Computed values

| formula | functional | remark | result |
|---|---|---|---|
| the reaction CH3NH2* → CH2NH2* + H* on Ni-terminated δ-Ni2Si(100) (axes b < a < c) | rev-vdW-DF2 | this method missed its lab check | activation barrier from the adsorbed reactant 1.03 eV; energy of the transition state relative to the gas-phase reactant -0.40 eV |
| splitting of surface-bound CH4 into surface-bound CH3 and one hydrogen adatom on the (001) face of beta-Mo2N terminated by molybdenum and nitrogen | optB88-vdW//rev-vdW-DF2 | the same calculation in rev-vdW-DF2 missed its lab check | activation barrier from the adsorbed reactant 0.82 eV; energy of the transition state relative to the gas-phase reactant 0.58 eV |
| Ta(CH3CH(CH2)CH3)Br4* → Ta(CH3C(CH2)CH3)Br4* + H* on the Al-terminated Al3Ta(110) surface | optB88-vdW//rev-vdW-DF2 | the same calculation in rev-vdW-DF2 missed its lab check; the barrier may be too low, as DFT didn't follow the whole path | activation barrier from the adsorbed reactant 1.51 eV |
| reaction cyclo[C(CC)CCCHCHCH]* → cyclo[C(C)CCCHCHCH]* + C* on Ru(10-15) | r²SCAN+rVV10//rev-vdW-DF2 | the same calculation in rev-vdW-DF2 missed its lab check | activation barrier from the adsorbed reactant 1.51 eV |
| dissociation of adsorbed cyclo[C(CHCH)CCHCHCH] into cyclo[C(CCH)CCHCHCH]* and H* on Ir(211) | rev-vdW-DF2 | this method missed its lab check | activation barrier from the adsorbed reactant 0.65 eV |
| loss of one F atom from adsorbed SiHF to the Mo(111) surface, leaving SiH* and F* | optB88-vdW//rev-vdW-DF2 | the same calculation in rev-vdW-DF2 missed its lab check | activation barrier from the adsorbed reactant 0.20 eV |
| CH4_ads → CH3_ads + H_ads step on the Ru/Si-terminated surface of CsCl-type RuSi(110) | r²SCAN+rVV10//rev-vdW-DF2 | the same calculation in rev-vdW-DF2 missed its lab check | activation barrier from the adsorbed reactant 1.01 eV; energy of the transition state relative to the gas-phase reactant 0.86 eV |
| reaction AlCpI* → AlI* + (Cp)* on Al/Ir-terminated IrAl(110) | r²SCAN+rVV10//rev-vdW-DF2 | the same calculation in rev-vdW-DF2 missed its lab check; DFT didn't follow the whole path | activation barrier from the adsorbed reactant 1.04 eV |